At the DFT-PBEsol level, the (100) face of PbFCl-type gadolinium oxide chloride (slab thickness = 9.7 Å) shows an avg. NN distance rNN of 2.443 Å, a z_max − z_min of the slab's atomic positions of 7.883 Å and a minimum distance between any two atoms of 2.152 Å.
According to BEEF-vdW, a neutral gold vacancy (12-fold site) in Au7AgSn2Sb2 (C2/m) (24-atom host supercell) has a density of electronic states g(E) within roughly 0.4 eV on either side of the Fermi level of 0.416 states/eV per atom.
According to hybrid DFT (HSE06), the (110) face of Pd3Te2 (Cmcm) (slab thickness = 3.7 Å) (remark: doubtful) has a density of electronic states g(E) within roughly 0.2 eV on either side of the Fermi level of 0.365 states/eV per atom.
At the RS-DDH level, silicon substituting for boron in CsB3H3 (Fm-3m) (1 of 24 replaced) shows a calculated widest DOS gap near the Fermi level EF of 4.361 eV, a total spin moment per cell of 1 μB and a maximum spin magnetic moment on a single atom of 0.076 μB.